Computed values

When HfTiCoCu (F-43m) is calculated with r2SCAN, Reuss's bound at 300 K, the bulk modulus in the Reuss approximation at T = 300 K from the r2SCAN meta-GGA is 139.8 GPa.

We ran r2SCAN on IrCuAl3 (P3m1) and found that its formation energy per atom is -0.66 eV per atom.

We ran r2SCAN on MoBe4C3 (P6_3/mmc) and found that its cell volume per atom is 7.5 A^3/atom.

When GdCmCd4 (P6/mmm) is calculated with r2SCAN, the theoretical density is 9.54 g/cm^3, the formation energy ΔEcp relative to the most competing phases is 0 meV/atom, the cohesive energy is 2.35 eV per atom and the DOS at EF is 0.61 per eV per atom.

When Mg2Fe3GeSi2N8 (P-4) is calculated with r2SCAN, the K0 is 184 GPa.

We ran r2SCAN+U on Ni2(AsO4)F (Pnnm) and found that its calculated direct band gap is 3.61 eV.

When ordered Hf0.5Ti0.5Pt2Zn(112) (P4/mmm) is calculated with PBEsol, the surface formation energy is 1.74 J m-2.

When AgMgBeAlTe4 (I-4) is calculated with HSE06, the calculated electronic band gap is 2.68 eV.

We ran r2SCAN+rVV10 on TiCoSi (P-62m) and found that its net magnetic moment μ is 0.00 μB per atom.

When Na3V5O14 (P-1) is calculated with r2SCAN+rVV10, the cell volume per atom is 12.2 A^3/atom.

When Na2YScSe4 (R-3m) is calculated with r2SCAN, the net magnetic moment μ is 0.00 μB per atom.

We ran BSE on r2SCAN on Nd(NO3)(OH)2 (P-1) and found that its linear dichroism at the N 1s absorption edge is 21.33 Mb and its BSE depth of the lowest-energy N K-edge XAS peak below the CBM is 6.2 eV.

When WAl (P4/nmm) is calculated with PBEsol, the cell volume per atom is 15.2 A^3/atom.

We ran r2SCAN on Ti3InO(011) (Cmcm) and found that its surface formation energy is 1.78 J m-2.

We ran PBEsol on beryllium molybdate (F-43m) and found that its theoretical density is 2.37 g/cm^3 and its formation energy ΔEcp relative to the most competing phases is 7 meV/atom.

We ran r2SCAN on Ba3Hf3Si2O13 (P-62m) and found that its net magnetic moment μ is 0.00 μB per atom.